r2SCAN+rVV10 run on rubidium iron selenide RbFe₂Se₃ (space group Cmcm) finished: principal component of the electric field gradient at the rubidium site = 0.78 ×10²¹ V/m², EFG asymmetry parameter η at the Rb site = 0.29, Rb NQCC (absolute value) = 2.51 MHz, highest Rb NQR frequency = 1.27 MHz, principal component of the electric field gradient at the iron site = 3.41 ×10²¹ V/m², EFG asymmetry parameter η at the Fe site = 0.59
r2SCAN+rVV10 run on RbAuBr3 (space group C2/m) finished: principal component of the electric field gradient at the rubidium site = -0.93 ×10²¹ V/m², EFG asymmetry parameter η at the Rb site = 0.98, Rb NQCC (absolute value) = 3.01 MHz, highest Rb NQR frequency = 1.73 MHz
r2SCAN run on nickel iridium germanide Ni₅IrGe₂ (space group Pbam) finished: principal component of the electric field gradient at the germanium site = 2.92 ×10²¹ V/m², EFG asymmetry parameter η at the Ge site = 0.35, Ge NQCC (absolute value) = 13.8 MHz, highest Ge NQR frequency = 2.28 MHz
r2SCAN run on lanthanum copper sulfide LaCuS₂ (space group P2₁/c) finished: principal component of the electric field gradient at the lanthanum site = -8.66 ×10²¹ V/m², EFG asymmetry parameter η at the La site = 0.10, La NQCC (absolute value) = 43.1 MHz, highest La NQR frequency = 9.23 MHz, principal component of the electric field gradient at the copper site = 2.29 ×10²¹ V/m², EFG asymmetry parameter η at the Cu site = 0.22
r2SCAN run on La-Au-Bi compound LaAu₁₀Bi (space group Pmmm) finished: principal component of the electric field gradient at the lanthanum site = 9.85 ×10²¹ V/m², EFG asymmetry parameter η at the La site = 0.14, La NQCC (absolute value) = 49.1 MHz, highest La NQR frequency = 10.5 MHz, principal component of the electric field gradient at the bismuth site = -25.1 ×10²¹ V/m², EFG asymmetry parameter η at the Bi site = 0.10
r2SCAN run on CmVS₃ (space group Pnma) finished: principal component of the electric field gradient at the vanadium site = 1.47 ×10²¹ V/m², EFG asymmetry parameter η at the V site = 0.49, V NQCC (absolute value) = 1.85 MHz, highest V NQR frequency = 0.388 MHz
r2SCAN+rVV10 run on Nb4MoSe10 (space group R3m) finished: principal component of the electric field gradient at the molybdenum site = -8.49 ×10²¹ V/m², EFG asymmetry parameter η at the Mo site = 0.00, Mo NQCC (absolute value) = 4.51 MHz, highest Mo NQR frequency = 1.35 MHz
r2SCAN+U run on CrVO4-type TiPO₄ finished: principal component of the electric field gradient at the titanium site = -4.54 ×10²¹ V/m², EFG asymmetry parameter η at the Ti site = 0.54, Ti NQCC (absolute value) = 27.1 MHz, highest Ti NQR frequency = 5.63 MHz, principal component of the electric field gradient at the phosphorus site = 0.60 ×10²¹ V/m², EFG asymmetry parameter η at the P site = 0.97
r2SCAN run on chromium iron zinc nitride Cr₂FeZnN (space group P4/mmm) finished: principal component of the electric field gradient at the zinc site = -1.11 ×10²¹ V/m², EFG asymmetry parameter η at the Zn site = 0.00, Zn NQCC (absolute value) = 3.26 MHz, highest Zn NQR frequency = 0.978 MHz, principal component of the electric field gradient at the nitrogen site = 1.31 ×10²¹ V/m², EFG asymmetry parameter η at the N site = 0.00
r2SCAN+rVV10 run on C₂₆H₂₂CuN₄O₁₀ (space group P1̄) finished: principal component of the electric field gradient at the copper site = -15.3 ×10²¹ V/m², EFG asymmetry parameter η at the Cu site = 0.07, Cu NQCC (absolute value) = 81.6 MHz, highest Cu NQR frequency = 40.8 MHz
r2SCAN run on sodium cadmium platinum oxide Na₂CdPtO₄ (space group P2/m) finished: principal component of the electric field gradient at the cadmium site = 15.2 ×10²¹ V/m², EFG asymmetry parameter η at the Cd site = 0.22
r2SCAN run on copper vanadium oxide CuV₂O₆ (space group P1̄) finished: principal component of the electric field gradient at the copper site = -11.6 ×10²¹ V/m², EFG asymmetry parameter η at the Cu site = 0.15, Cu NQCC (absolute value) = 61.5 MHz, highest Cu NQR frequency = 30.9 MHz, principal component of the electric field gradient at the vanadium site = -2.07 ×10²¹ V/m², EFG asymmetry parameter η at the V site = 0.60